Calculated properties

| Formula | Space group | System | Method | Remark | Result |
|---|---|---|---|---|---|
| InPdBa (001) surface | No. 12 | 11.4 Å thin film | r²SCAN | - | density of states within about 0.2 eV of the Fermi level 0.582 states/eV per atom |
| BiNiSe | No. 198 | - | PBEsol | - | density of states within about 0.4 eV of the Fermi level 0.492 states/eV per atom |
| Ga2ZnS4 | No. 111 | Au_Zn, 1 in every 4 substituted | TM | - | calculated widest gap near the Fermi level 1.709 eV; calculated gap between filled and empty levels 0.000 eV |
| HgCu2GeSe2Te2 (110) surface | No. 42 | 11.9 Å thin film | HSE12 | - | ionization potential 5.1 eV |
| NiMoP (110) surface | No. 62 | 9.2 Å thin film | vdW-DF2 | doubtful: it includes the strain energy of another functional's geometry | surface energy 1.2 J/m² |
| Y2NBi (100) surface | No. 129 | 9.0 Å thin film | HSEsol | - | calculated band gap 0.7 eV |
| CuCa2O3 | No. 71 | Br_O (next to 1 Cu), 1 in every 15 substituted | optB88-vdW | - | density of states within about 0.4 eV of the Fermi level 0.180 states/eV per atom |
| Sn6Cu5Au | No. 162 | - | HSE06 | - | calculated band gap 0.0 eV |
| YZr2Ga | Cmcm | (110) surface, 4.2 Å film | LDA | doubtful | density of states within about 0.2 eV of the Fermi level 1.518 states/eV per atom |
| SnTiZr (100) surface | No. 139 | 4.0 Å thin film | HISS | - | calculated band gap 0.0 eV |
| Y2TeSe | No. 194 | Y_i⁰, 32-atom simulation cell | HSE06 | - | density of states within about 0.4 eV of the Fermi level 0.444 states/eV per atom |
| Ti2HfN2 (100) surface | No. 71 | 4.6 Å thin film | PBEsol+DMFT | - | largest lasting moment of a d shell in the paramagnet 0.174 μB; largest instantaneous moment of a d shell 1.484 μB; mass enhancement of the quasiparticles 1.149 |
| Ga6InCd2Zn3Sr3 | No. 5 | - | r²SCAN | doubtful | energy of mixing from SrZnInGa2 and SrZnCdGa2 in the Imm2 structure -1.245 meV/atom |
| Sc5Si3 | No. 193 | - | HSE06 | - | density of states within about 0.4 eV of the Fermi level 0.429 states/eV per atom |
| beta-Cr2N | No. 162 | - | LDA | - | density of states within about 0.4 eV of the Fermi level 1.072 states/eV per atom |
| Mg6Rh2Pt | P-3m1 | - | LDA | - | density of states within about 0.4 eV of the Fermi level 0.338 states/eV per atom |